First-principles data

We ran binary-encounter-Bethe (BEB) theory on G0W0 levels//ωB97X-D3(BJ) on gaseous EtCOMe (name: 2-butanone) (remark: not checked against measurements) and found that its electron kinetic energy at the ionisation cross-section peak (E_peak) is 79 eV.

We ran binary-encounter-Bethe (BEB) theory on G0W0 levels//ωB97X-D3(BJ) on gaseous AsF2Br (name: bromodifluoroarsine) (remark: not checked against measurements) and found that its electron kinetic energy at the ionisation cross-section peak (E_peak) is 81 eV.